Relaxed structures from a DFT study of these cases:
- diethylzinc adsorbed on a full inhibitor layer of aniline (bound by aniline + OH* → C6H6N* + H2O; 4.5 per nm²) on amorphous Al2O3 with 7.2 OH per nm²
- the reaction O-H* + ZnEt2 → O-ZnEt* + C2H6 (ZnEt2 = diethylzinc) at a full inhibitor layer of aniline (bound by aniline + OH* → C6H6N* + H2O; 4.5 per nm²) on amorphous Al2O3 with 7.2 OH per nm²
- the reaction [C6H6N]* + ZnEt2 → Et* + [C6H6N]ZnEt (ZnEt2 = diethylzinc) at a full inhibitor layer of aniline (bound by aniline + OH* → C6H6N* + H2O; 4.5 per nm²) on amorphous Al2O3 with 7.2 OH per nm²
- diethylzinc adsorbed on a full inhibitor layer of aniline (bound by aniline + OH* → C6H6N* + H2O; 4.5 per nm²), less one molecule per cell, on amorphous Al2O3 with 7.2 OH per nm²
- the reaction O-H* + ZnEt2 → O-ZnEt* + C2H6 (ZnEt2 = diethylzinc) at a full inhibitor layer of aniline (bound by aniline + OH* → C6H6N* + H2O; 4.5 per nm²), less one molecule per cell, on amorphous Al2O3 with 7.2 OH per nm²
- the reaction [C6H5N]H* + ZnEt2 → [C6H5N]ZnEt* + C2H6 (ZnEt2 = diethylzinc) at a full inhibitor layer of aniline (bound by aniline + OH* → C6H6N* + H2O; 4.5 per nm²), less one molecule per cell, on amorphous Al2O3 with 7.2 OH per nm²

They can include metastable forms and reference structures, such as a clean host or a free molecule. Learned potentials proposed many of the starting structures, and made any amorphous part.

A slab (Al36C26H38N4O56), relaxed in r2SCAN+rVV10 with the first 52 atoms held:
160
Lattice="10.3634 0 0 -0.0736 10.699 0 0 0 32.5" pbc="T T F"
H 0.559 4.656 6
H 9.607 0.713 6.199
H 5.632 10.403 6.731
O 0.467 5.129 6.829
O 9.748 10.666 6.761
H 9.216 6.821 7.071
O 5.081 10.394 7.52
H 5.85 3.325 7.611
H 1.074 0.032 7.696
O 8.667 6.339 7.703
O 9.895 2.857 7.856
O 7.309 9.059 7.923
O 7.394 1.112 8.008
O 5.21 2.731 8.013
O 2.407 3.369 8.13
Al 9.449 4.684 8.081
Al 1.776 5.05 8.104
O 2.843 6.349 8.106
Al 8.641 10.293 8.097
O 1.708 0.529 8.281
Al 1.059 2.227 8.485
Al 5.694 1.061 8.626
O 7.882 4.029 8.639
O 9.609 8.793 8.656
Al 8.473 2.212 8.85
Al 5.698 9.097 8.78
Al 8.071 7.672 8.858
O 3.776 9.044 9.201
Al 3.864 3.176 9.336
O 0.419 4.942 9.326
O 9.387 0.712 9.424
Al 3.141 7.388 9.432
O 4.031 1.361 9.509
O 6.329 7.542 9.528
Al 2.936 10.63 9.5
O 5.972 10.427 9.972
Al 6.879 4.149 10.114
O 0.801 2.328 10.245
O 5.134 4.168 10.174
Al 10.305 8.272 10.16
O 1.593 7.613 10.329
O 9.011 7.104 10.36
O 7.605 2.534 10.503
O 2.728 4.054 10.619
Al 0.226 0.58 10.739
O 4.096 6.629 10.674
Al 0.954 4.024 10.781
O 1.936 10.629 10.955
O 7.274 5.504 11.122
Al 5.875 6.843 11.183
O 9.971 9.604 11.252
Al 4.009 4.947 11.604
Al 5.88 10.109 11.637
Al 8.891 5.935 11.706
O 10.063 4.559 11.947
Al 8.006 1.811 12.087
Al 1.996 7.278 12.093
O 9.731 1.319 12.209
O 6.38 8.453 12.208
O 4.389 10.536 12.5
O 6.881 0.537 12.585
O 2.5 5.664 12.582
O 5.243 5.955 12.618
O 4.495 3.548 12.734
O 0.283 7.425 12.673
Al 2.549 10.398 12.687
Al 10.091 9.116 12.899
O 7.598 3.13 13.142
O 2.734 8.553 13.079
O 2.337 1.4 13.357
O 8.632 5.926 13.517
O 0.858 10.231 13.545
Al 0.375 1.21 13.718
Al 5.992 3.374 13.714
Al 3.508 2.581 13.838
Al 9.721 4.369 13.805
Al 7.088 8.537 13.896
Al 5.394 0.245 14.014
O 8.839 8.582 13.987
O 0.376 2.934 14.244
Al 2.303 5.366 14.327
Al 5.149 6.166 14.317
O 5.112 1.924 14.484
O 0.583 5.514 14.543
Al 9.979 7.032 14.489
H 1.29 3.252 14.598
O 2.697 3.761 14.811
O 6.505 7.16 14.793
O 6.665 10.03 14.824
O 9.365 0.995 14.939
O 6.041 4.715 14.897
O 3.519 6.607 14.884
O 3.991 9.93 14.927
Al 2.879 8.349 14.96
Al 7.646 5.59 15.082
O 1.026 8.045 15.191
O 8.688 4.107 15.3
Al 8.102 0.059 15.753
H 6.788 2.11 15.94
H 4.107 9.959 15.896
Al 9.229 2.552 15.975
N 8.854 6.705 16.087
H 0.951 8.107 16.154
H 1.608 1.083 16.271
H 8.441 7.617 16.308
N 7.497 1.716 16.559
N 2.958 8.661 16.872
H 0.941 3.45 17.029
N 8.753 9.629 16.975
H 9.766 9.627 16.975
H 1 6.322 17.132
H 4.352 6.365 17.096
H 2.483 9.523 17.137
H 5.045 2.538 17.196
C 1.25 1.339 17.28
C 0.334 2.572 17.282
C 9.23 6.139 17.363
H 6.189 9.303 17.578
H 0.73 0.454 17.663
C 0.185 6.038 17.786
H 2.145 1.476 17.897
C 6.964 1.848 17.882
H 7.172 5.814 17.906
C 3.956 6.744 18.028
C 3.209 7.936 18.029
C 5.65 2.281 18.062
C 8.211 5.709 18.216
C 8.249 9.227 18.211
H -0.008 2.768 18.302
C 6.868 9.112 18.407
H 8.76 1.196 18.861
C 7.742 1.539 18.995
C 0.479 5.545 19.054
H 10.178 8.977 19.135
H 4.815 5.157 19.168
C 4.216 6.061 19.208
C 5.117 2.383 19.342
C 2.732 8.389 19.275
C 9.102 8.934 19.283
H 2.166 9.316 19.312
H 1.514 5.484 19.367
H 4.092 2.715 19.467
C 8.502 5.203 19.472
C 6.36 8.766 19.649
H 5.288 8.703 19.783
C 9.824 5.13 19.899
H 7.695 4.875 20.117
C 7.203 1.643 20.269
C 3.735 6.521 20.429
C 2.988 7.695 20.447
C 5.89 2.061 20.452
C 8.587 8.57 20.517
C 7.211 8.496 20.714
H 10.058 4.742 20.883
H 7.815 1.379 21.124
H 3.947 5.983 21.345
H 9.268 8.337 21.327
H 5.472 2.132 21.448
H 2.604 8.082 21.384
H 6.806 8.216 21.679

A molecule (C8H11NZn), relaxed in r2SCAN+rVV10:
21
C8H11NZn
N -0.869 0.269 -1.154
C 0.312 -0.429 -1.303
C 0.848 -0.711 -2.57
C 2.035 -1.415 -2.701
C 2.729 -1.862 -1.582
C 2.208 -1.589 -0.321
C 1.023 -0.886 -0.181
H -1.277 0.544 -2.036
H 0.319 -0.369 -3.455
H 2.422 -1.616 -3.693
H 3.655 -2.411 -1.69
H 2.731 -1.927 0.566
H 0.634 -0.683 0.815
Zn -1.667 0.69 0.423
C -1.751 2.173 2.917
C -2.514 1.149 2.069
H -1.618 3.119 2.39
H -2.281 2.392 3.848
H -0.756 1.816 3.189
H -2.665 0.225 2.635
H -3.517 1.521 1.838

A slab (Al36C28H44N4O57Zn), relaxed in r2SCAN+rVV10 with the first 52 atoms held:
170
Lattice="10.3634 0 0 -0.0736 10.699 0 0 0 30" pbc="T T F"
H 0.559 4.656 6
H 9.607 0.713 6.199
H 5.632 10.403 6.731
O 0.467 5.129 6.829
O 9.748 10.666 6.761
H 9.216 6.821 7.071
O 5.081 10.394 7.52
H 5.85 3.325 7.611
H 1.074 0.032 7.696
O 8.667 6.339 7.703
O 9.895 2.857 7.856
O 7.309 9.059 7.923
O 7.394 1.112 8.008
O 5.21 2.731 8.013
O 2.407 3.369 8.13
Al 9.449 4.684 8.081
Al 1.776 5.05 8.104
O 2.843 6.349 8.106
Al 8.641 10.293 8.097
O 1.708 0.529 8.281
Al 1.059 2.227 8.485
Al 5.694 1.061 8.626
O 7.882 4.029 8.639
O 9.609 8.793 8.656
Al 8.473 2.212 8.85
Al 5.698 9.097 8.78
Al 8.071 7.672 8.858
O 3.776 9.044 9.201
Al 3.864 3.176 9.336
O 0.419 4.942 9.326
O 9.387 0.712 9.424
Al 3.141 7.388 9.432
O 4.031 1.361 9.509
O 6.329 7.542 9.528
Al 2.936 10.63 9.5
O 5.972 10.427 9.972
Al 6.879 4.149 10.114
O 0.801 2.328 10.245
O 5.134 4.168 10.174
Al 10.305 8.272 10.16
O 1.593 7.613 10.329
O 9.011 7.104 10.36
O 7.605 2.534 10.503
O 2.728 4.054 10.619
Al 0.226 0.58 10.739
O 4.096 6.629 10.674
Al 0.954 4.024 10.781
O 1.936 10.629 10.955
O 7.274 5.504 11.122
Al 5.875 6.843 11.183
O 9.971 9.604 11.252
Al 4.009 4.947 11.604
Al 5.86 10.111 11.639
Al 8.9 5.922 11.704
O 10.061 4.53 11.95
Al 8.004 1.804 12.088
Al 1.999 7.282 12.077
O 9.723 1.301 12.226
O 6.357 8.46 12.222
O 4.373 10.564 12.513
O 6.859 0.544 12.583
O 2.491 5.661 12.566
O 5.244 5.959 12.617
O 0.279 7.412 12.635
Al 2.537 10.403 12.677
O 4.481 3.579 12.779
Al 10.106 9.118 12.896
O 2.73 8.555 13.066
O 7.606 3.11 13.168
O 2.314 1.415 13.353
O 8.62 5.897 13.504
O 0.877 10.23 13.537
Al 6.005 3.384 13.743
Al 0.346 1.198 13.763
Al 3.522 2.539 13.809
Al 9.695 4.31 13.828
Al 7.097 8.546 13.908
O 8.839 8.569 13.936
Al 5.425 0.231 14.023
Al 2.262 5.421 14.301
Al 5.161 6.188 14.317
O 0.222 2.861 14.402
Al 9.952 7.006 14.411
O 5.101 1.918 14.487
O 0.557 5.484 14.513
O 2.619 3.742 14.791
O 6.52 7.165 14.816
O 6.704 10.043 14.834
H 1.677 3.368 14.881
O 6.036 4.734 14.901
O 3.516 6.588 14.855
Al 2.852 8.347 14.948
O 4.095 9.829 14.934
O 9.423 0.829 15.048
Al 7.661 5.618 15.113
O 0.991 7.98 15.134
O 8.646 4.137 15.353
Al 9.297 2.533 15.84
Al 8.104 0.007 15.874
H 6.792 2.065 15.884
O 8.896 6.723 15.913
H 4.339 9.753 15.874
H 1.906 1.549 16.049
H 0.884 8.038 16.095
H 8.592 7.56 16.312
N 7.502 1.719 16.526
N 2.896 8.624 16.82
H 4.057 0.882 17.005
H 5.602 3.503 17.036
C 2.03 1.548 17.127
H 3.154 5.964 17.079
N 8.464 9.421 17.101
H 2.732 9.594 17.081
N 10.204 2.573 17.431
H 9.429 9.298 17.393
C 3.24 1.142 17.673
H 5.965 10.193 17.66
C 7.077 2.151 17.82
C 2.526 6.425 17.831
C 2.351 7.822 17.818
C 0.986 2.025 17.945
C 6.083 3.126 17.933
C 7.577 8.799 17.995
H 9.649 2.972 18.18
C 6.273 9.282 18.167
H 8.969 7.275 18.614
C 7.958 7.658 18.718
H 2.11 4.564 18.797
C 1.961 5.639 18.825
H 8.438 0.889 18.911
C 1.602 8.389 18.87
H 1.474 9.47 18.905
C 3.439 1.101 19.048
C 7.676 1.656 18.981
C 5.386 8.649 19.026
H 4.384 9.044 19.138
C 5.697 3.607 19.177
H 4.916 4.357 19.238
C 1.194 1.948 19.341
H 4.392 0.797 19.462
C 7.068 7.033 19.577
C 5.773 7.519 19.739
C 2.388 1.491 19.875
C 1.225 6.214 19.856
C 1.066 7.596 19.876
H 0.397 2.277 20.001
H 7.391 6.152 20.122
C 7.295 2.158 20.221
C 6.309 3.133 20.329
H 8.909 9.725 20.284
H 5.07 7.028 20.401
H 0.796 5.598 20.637
H 0.505 8.07 20.674
H 2.506 1.448 20.952
H 7.785 1.783 21.113
H 3.534 9.274 21.14
H 6.015 3.507 21.302
C 8.626 9.632 21.338
H 8.771 8.572 21.578
Zn 6.73 10.001 21.56
H 4.745 0.746 21.707
H 9.556 0.854 21.965
H 0.244 10.216 22.077
C 3.846 9.491 22.164
C 4.977 10.522 22.213
C 9.555 10.489 22.207
H 4.139 8.539 22.615
H 2.955 9.834 22.7
H 5.224 0.118 23.257
H 9.327 10.391 23.271

A slab (Al36C28H44N4O57Zn), relaxed in r2SCAN+rVV10 with the first 52 atoms held:
170
Lattice="10.3634 0 0 -0.0736 10.699 0 0 0 30" pbc="T T F"
H 0.559 4.656 6
H 9.607 0.713 6.199
H 5.632 10.403 6.731
O 0.467 5.129 6.829
O 9.748 10.666 6.761
H 9.216 6.821 7.071
O 5.081 10.394 7.52
H 5.85 3.325 7.611
H 1.074 0.032 7.696
O 8.667 6.339 7.703
O 9.895 2.857 7.856
O 7.309 9.059 7.923
O 7.394 1.112 8.008
O 5.21 2.731 8.013
O 2.407 3.369 8.13
Al 9.449 4.684 8.081
Al 1.776 5.05 8.104
O 2.843 6.349 8.106
Al 8.641 10.293 8.097
O 1.708 0.529 8.281
Al 1.059 2.227 8.485
Al 5.694 1.061 8.626
O 7.882 4.029 8.639
O 9.609 8.793 8.656
Al 8.473 2.212 8.85
Al 5.698 9.097 8.78
Al 8.071 7.672 8.858
O 3.776 9.044 9.201
Al 3.864 3.176 9.336
O 0.419 4.942 9.326
O 9.387 0.712 9.424
Al 3.141 7.388 9.432
O 4.031 1.361 9.509
O 6.329 7.542 9.528
Al 2.936 10.63 9.5
O 5.972 10.427 9.972
Al 6.879 4.149 10.114
O 0.801 2.328 10.245
O 5.134 4.168 10.174
Al 10.305 8.272 10.16
O 1.593 7.613 10.329
O 9.011 7.104 10.36
O 7.605 2.534 10.503
O 2.728 4.054 10.619
Al 0.226 0.58 10.739
O 4.096 6.629 10.674
Al 0.954 4.024 10.781
O 1.936 10.629 10.955
O 7.274 5.504 11.122
Al 5.875 6.843 11.183
O 9.971 9.604 11.252
Al 4.009 4.947 11.604
Al 5.861 10.106 11.638
Al 8.898 5.92 11.705
O 10.067 4.534 11.954
Al 8.001 1.802 12.089
Al 2.001 7.288 12.08
O 9.722 1.305 12.22
O 6.36 8.458 12.224
O 4.374 10.563 12.506
O 6.863 0.534 12.589
O 2.492 5.666 12.564
O 5.245 5.959 12.616
O 0.287 7.423 12.65
Al 2.538 10.405 12.68
O 4.474 3.582 12.777
Al 10.103 9.126 12.899
O 2.732 8.558 13.072
O 7.592 3.109 13.158
O 2.312 1.42 13.342
O 8.629 5.903 13.504
O 0.875 10.236 13.542
Al 5.997 3.385 13.737
Al 0.344 1.207 13.756
Al 3.517 2.54 13.809
Al 9.715 4.322 13.834
Al 7.1 8.546 13.912
O 8.842 8.573 13.945
Al 5.427 0.234 14.016
Al 2.269 5.424 14.298
Al 5.165 6.19 14.316
O 0.233 2.868 14.404
Al 9.959 7.019 14.424
O 5.099 1.919 14.478
O 0.566 5.496 14.521
O 2.623 3.747 14.79
O 6.526 7.163 14.815
O 6.693 10.036 14.845
H 1.681 3.37 14.886
O 6.036 4.734 14.896
O 3.521 6.593 14.852
O 4.075 9.851 14.925
O 9.396 0.847 15.015
Al 2.859 8.352 14.959
Al 7.663 5.613 15.103
O 1.004 7.986 15.164
O 8.648 4.134 15.34
Al 9.289 2.531 15.835
Al 8.093 0.027 15.867
H 6.786 2.091 15.879
O 8.9 6.704 15.917
H 4.304 9.794 15.869
H 1.847 1.467 15.984
H 0.913 8.03 16.127
H 8.609 7.506 16.378
N 7.488 1.728 16.521
N 2.944 8.623 16.838
H 4.074 0.937 16.854
H 5.729 3.646 17.03
H 3.139 5.942 17.007
C 2.033 1.551 17.05
N 8.585 9.509 17.102
H 2.788 9.59 17.116
H 9.581 9.502 17.301
N 10.19 2.521 17.428
C 3.285 1.211 17.549
H 5.966 9.69 17.633
C 7.064 2.158 17.818
C 1.025 2.05 17.899
C 6.152 3.211 17.929
C 2.648 6.409 17.85
C 2.516 7.811 17.884
C 7.874 8.767 18.05
H 9.639 2.887 18.196
C 6.489 8.928 18.206
H 9.593 7.661 18.733
H 2.337 4.542 18.841
C 8.521 7.8 18.835
H 8.293 0.77 18.91
C 3.562 1.258 18.908
C 2.222 5.619 18.908
C 7.585 1.587 18.981
C 1.947 8.376 19.045
C 5.778 8.139 19.101
H 1.849 9.457 19.113
C 5.77 3.69 19.174
H 5.05 4.498 19.232
H 4.71 8.285 19.207
H 4.545 1.005 19.281
C 1.318 2.07 19.28
C 7.806 7.015 19.725
C 2.549 1.671 19.771
C 6.43 7.177 19.867
H 0.553 2.427 19.962
C 1.668 6.192 20.048
H 9.702 10.082 20.041
C 1.545 7.577 20.107
C 7.203 2.082 20.223
C 6.3 3.133 20.33
H 8.331 6.268 20.31
H 5.871 6.56 20.56
H 2.732 1.701 20.839
H 4.63 10.227 20.848
H 1.348 5.573 20.877
H 1.12 8.047 20.986
H 7.623 1.638 21.12
C 9.783 10.356 21.096
H 9.646 0.727 21.166
H 6.004 3.502 21.305
H 0.473 10.233 21.371
Zn 6.926 9.728 21.742
H 4.287 7.981 21.921
H 9.075 8.46 21.855
C 5.015 10.04 21.855
C 8.846 9.525 21.974
H 4.933 0.273 22.414
C 4.217 8.902 22.504
H 3.151 9.143 22.585
H 9.043 9.752 23.03
H 4.572 8.674 23.513

A slab (Al36C28H44N4O57Zn), relaxed in r2SCAN+rVV10 with the first 52 atoms held:
170
Lattice="10.3634 0 0 -0.0736 10.699 0 0 0 30" pbc="T T F"
H 0.559 4.656 6
H 9.607 0.713 6.199
H 5.632 10.403 6.731
O 0.467 5.129 6.829
O 9.748 10.666 6.761
H 9.216 6.821 7.071
O 5.081 10.394 7.52
H 5.85 3.325 7.611
H 1.074 0.032 7.696
O 8.667 6.339 7.703
O 9.895 2.857 7.856
O 7.309 9.059 7.923
O 7.394 1.112 8.008
O 5.21 2.731 8.013
O 2.407 3.369 8.13
Al 9.449 4.684 8.081
Al 1.776 5.05 8.104
O 2.843 6.349 8.106
Al 8.641 10.293 8.097
O 1.708 0.529 8.281
Al 1.059 2.227 8.485
Al 5.694 1.061 8.626
O 7.882 4.029 8.639
O 9.609 8.793 8.656
Al 8.473 2.212 8.85
Al 5.698 9.097 8.78
Al 8.071 7.672 8.858
O 3.776 9.044 9.201
Al 3.864 3.176 9.336
O 0.419 4.942 9.326
O 9.387 0.712 9.424
Al 3.141 7.388 9.432
O 4.031 1.361 9.509
O 6.329 7.542 9.528
Al 2.936 10.63 9.5
O 5.972 10.427 9.972
Al 6.879 4.149 10.114
O 0.801 2.328 10.245
O 5.134 4.168 10.174
Al 10.305 8.272 10.16
O 1.593 7.613 10.329
O 9.011 7.104 10.36
O 7.605 2.534 10.503
O 2.728 4.054 10.619
Al 0.226 0.58 10.739
O 4.096 6.629 10.674
Al 0.954 4.024 10.781
O 1.936 10.629 10.955
O 7.274 5.504 11.122
Al 5.875 6.843 11.183
O 9.971 9.604 11.252
Al 4.009 4.947 11.604
Al 5.861 10.11 11.639
Al 8.9 5.922 11.704
O 10.063 4.531 11.951
Al 8.004 1.802 12.087
Al 1.999 7.283 12.077
O 9.724 1.301 12.224
O 6.36 8.46 12.223
O 4.374 10.564 12.51
O 6.86 0.543 12.584
O 2.492 5.664 12.567
O 5.243 5.96 12.616
O 0.281 7.412 12.638
Al 2.539 10.402 12.676
O 4.482 3.577 12.776
Al 10.105 9.118 12.896
O 2.73 8.555 13.067
O 7.607 3.109 13.165
O 2.313 1.415 13.35
O 8.621 5.896 13.503
O 0.879 10.228 13.539
Al 6.005 3.383 13.739
Al 0.349 1.199 13.76
Al 3.521 2.538 13.807
Al 9.698 4.31 13.828
Al 7.098 8.545 13.912
O 8.841 8.567 13.939
Al 5.43 0.231 14.02
Al 2.262 5.424 14.301
Al 5.162 6.188 14.317
O 0.226 2.862 14.402
Al 9.953 7.006 14.414
O 5.102 1.917 14.483
O 0.557 5.484 14.515
O 2.621 3.744 14.786
O 6.522 7.163 14.815
O 6.705 10.042 14.838
H 1.678 3.37 14.875
O 6.037 4.733 14.896
O 3.517 6.59 14.861
O 4.099 9.827 14.927
O 9.417 0.832 15.036
Al 2.852 8.351 14.95
Al 7.662 5.614 15.109
O 0.995 7.974 15.143
O 8.647 4.134 15.351
Al 9.299 2.531 15.837
Al 8.104 0.014 15.873
H 6.791 2.074 15.887
O 8.894 6.716 15.916
H 4.337 9.755 15.868
H 1.885 1.525 16.004
H 0.898 8.019 16.106
H 8.592 7.546 16.326
N 7.501 1.722 16.526
N 2.897 8.651 16.822
H 4.078 0.925 16.906
H 5.666 3.569 17.04
C 2.043 1.554 17.076
H 3.104 5.986 17.087
N 8.503 9.448 17.104
H 2.743 9.626 17.069
N 10.206 2.54 17.43
H 9.481 9.344 17.354
C 3.276 1.18 17.592
H 5.969 10.086 17.681
C 7.084 2.157 17.822
C 1.015 2.025 17.917
C 6.126 3.168 17.937
C 2.533 6.468 17.87
C 2.386 7.869 17.851
C 7.669 8.803 18.03
H 9.652 2.916 18.191
C 6.341 9.212 18.211
H 9.163 7.385 18.663
C 8.133 7.709 18.777
H 8.392 0.839 18.91
H 2.147 4.628 18.886
C 2.017 5.705 18.907
C 1.704 8.461 18.935
C 3.516 1.165 18.96
C 7.655 1.63 18.983
H 1.592 9.544 18.959
C 5.507 8.55 19.102
C 5.748 3.65 19.182
H 4.995 4.428 19.245
H 4.487 8.893 19.231
H 4.488 0.887 19.346
C 1.265 1.972 19.307
C 7.294 7.05 19.66
C 2.482 1.547 19.812
C 5.975 7.461 19.832
H 0.48 2.296 19.985
C 1.359 6.307 19.975
C 1.218 7.692 19.981
C 7.279 2.129 20.225
H 7.676 6.202 20.219
C 6.328 3.137 20.336
H 9.005 9.811 20.405
H 5.318 6.942 20.518
H 0.971 5.71 20.792
H 0.713 8.185 20.804
H 2.634 1.527 20.886
H 7.744 1.724 21.117
H 6.036 3.509 21.31
H 4.626 0.244 21.415
H 3.896 8.519 21.538
C 8.744 9.695 21.463
H 8.972 8.648 21.696
Zn 6.823 9.916 21.677
H 9.52 0.976 22.101
C 4.989 10.3 22.186
H 0.325 10.441 22.157
C 9.62 10.617 22.32
C 4.069 9.102 22.445
H 3.085 9.412 22.811
H 5.114 0.225 23.087
H 4.486 8.42 23.191
H 9.432 10.482 23.388

A slab (Al36C24H34N4O57), relaxed in r2SCAN+rVV10 with the first 52 atoms held:
155
Lattice="10.3634 0 0 -0.0736 10.699 0 0 0 30" pbc="T T F"
H 0.559 4.656 6
H 9.607 0.713 6.199
H 5.632 10.403 6.731
O 0.467 5.129 6.829
O 9.748 10.666 6.761
H 9.216 6.821 7.071
O 5.081 10.394 7.52
H 5.85 3.325 7.611
H 1.074 0.032 7.696
O 8.667 6.339 7.703
O 9.895 2.857 7.856
O 7.309 9.059 7.923
O 7.394 1.112 8.008
O 5.21 2.731 8.013
O 2.407 3.369 8.13
Al 9.449 4.684 8.081
Al 1.776 5.05 8.104
O 2.843 6.349 8.106
Al 8.641 10.293 8.097
O 1.708 0.529 8.281
Al 1.059 2.227 8.485
Al 5.694 1.061 8.626
O 7.882 4.029 8.639
O 9.609 8.793 8.656
Al 8.473 2.212 8.85
Al 5.698 9.097 8.78
Al 8.071 7.672 8.858
O 3.776 9.044 9.201
Al 3.864 3.176 9.336
O 0.419 4.942 9.326
O 9.387 0.712 9.424
Al 3.141 7.388 9.432
O 4.031 1.361 9.509
O 6.329 7.542 9.528
Al 2.936 10.63 9.5
O 5.972 10.427 9.972
Al 6.879 4.149 10.114
O 0.801 2.328 10.245
O 5.134 4.168 10.174
Al 10.305 8.272 10.16
O 1.593 7.613 10.329
O 9.011 7.104 10.36
O 7.605 2.534 10.503
O 2.728 4.054 10.619
Al 0.226 0.58 10.739
O 4.096 6.629 10.674
Al 0.954 4.024 10.781
O 1.936 10.629 10.955
O 7.274 5.504 11.122
Al 5.875 6.843 11.183
O 9.971 9.604 11.252
Al 4.009 4.947 11.604
Al 5.86 10.11 11.638
Al 8.9 5.922 11.705
O 10.062 4.529 11.951
Al 8.003 1.805 12.088
Al 1.998 7.282 12.077
O 9.723 1.303 12.224
O 6.357 8.459 12.22
O 4.373 10.564 12.509
O 6.858 0.546 12.581
O 2.492 5.662 12.567
O 5.243 5.96 12.618
O 0.278 7.411 12.635
Al 2.537 10.404 12.677
O 4.482 3.58 12.781
Al 10.106 9.117 12.897
O 2.729 8.555 13.066
O 7.606 3.111 13.168
O 2.314 1.417 13.351
O 8.62 5.895 13.505
O 0.878 10.231 13.537
Al 6.005 3.383 13.746
Al 0.345 1.199 13.759
Al 3.521 2.54 13.81
Al 9.695 4.309 13.83
Al 7.095 8.543 13.907
O 8.838 8.568 13.934
Al 5.424 0.233 14.019
Al 2.261 5.423 14.302
Al 5.16 6.186 14.319
O 0.223 2.86 14.405
Al 9.948 7.005 14.414
O 5.101 1.918 14.487
O 0.556 5.484 14.515
O 2.619 3.744 14.79
O 6.519 7.163 14.815
O 6.698 10.041 14.827
H 1.678 3.368 14.882
O 6.035 4.733 14.905
O 3.514 6.591 14.861
Al 2.848 8.352 14.947
O 4.089 9.835 14.928
O 9.417 0.828 15.036
Al 7.662 5.617 15.115
O 0.989 7.979 15.134
O 8.646 4.133 15.355
Al 9.298 2.527 15.839
Al 8.099 0.005 15.862
H 6.789 2.082 15.922
O 8.892 6.723 15.917
H 4.325 9.766 15.87
H 1.906 1.52 16.037
H 0.88 8.045 16.094
H 8.593 7.562 16.318
N 7.509 1.71 16.538
N 2.88 8.659 16.818
H 4.087 0.921 16.973
C 2.052 1.563 17.112
H 5.764 3.618 17.149
H 3.129 6.003 17.096
N 8.474 9.412 17.078
H 2.716 9.633 17.064
N 10.207 2.549 17.431
H 9.444 9.319 17.362
C 3.279 1.192 17.647
H 5.93 10.086 17.59
C 2.35 7.871 17.833
C 1.015 2.047 17.934
C 7.128 2.114 17.855
C 2.52 6.473 17.857
C 6.216 3.158 18.023
C 7.614 8.807 18.014
H 9.646 2.927 18.186
C 6.285 9.226 18.152
H 9.081 7.394 18.712
C 8.056 7.738 18.806
H 8.395 0.7 18.863
H 2.125 4.626 18.854
C 1.975 5.701 18.872
C 1.623 8.453 18.893
H 1.5 9.534 18.916
C 3.506 1.198 19.018
C 7.692 1.516 18.983
C 5.429 8.597 19.046
H 4.41 8.95 19.142
C 1.254 2.023 19.327
C 5.877 3.602 19.294
H 4.47 0.918 19.422
H 5.163 4.411 19.401
C 7.194 7.112 19.695
C 5.873 7.531 19.818
C 2.465 1.604 19.85
C 1.261 6.289 19.911
C 1.104 7.672 19.917
H 0.465 2.366 19.991
C 7.349 1.967 20.252
H 7.56 6.28 20.287
C 6.446 3.012 20.416
H 5.198 7.042 20.509
H 0.844 5.683 20.706
H 0.557 8.152 20.72
H 2.607 1.609 20.925
H 7.789 1.487 21.118
H 6.18 3.355 21.409
